DFT results

Crystal, Space group, Case, Method, Remark, Result
amorphous Al2O3 with 7.2 OH groups/nm², -, "O atom (bonded to C, and to Al of the surface) of intact adsorbed acetic acid, coverage 0.90 per nm²", PBEsol ΔSCF on r²SCAN+rVV10 geometries, "one small patch, and a learned potential made the glass; the surface is metastable, as it has a lower form", "O 1s BE (vs. E_vac of the adsorbate-free surface, one-point calibration to experiment) 538.13 eV; ΔBE(O 1s) vs. the substrate peak 2.09 eV"
diamond cubic Si, "Fd-3m, cubic", "complex of a single vacancy and a substitutional Al impurity (V_Si–Al_Si), net spin 2 μB at charge -1 and 1 μB at charge -2", HISS, "the spin is unsure; it has rearranged away from the named sites; one vibration describes it poorly; such barriers missed their lab check, and real ones can be far lower", "height of the crossing point above the initial-state minimum in the configuration coordinate diagram, electron capture at q = -1 0.03 eV; nonradiative electron capture barrier in the Marcus approximation, charge state -1 before capture 0.00 eV"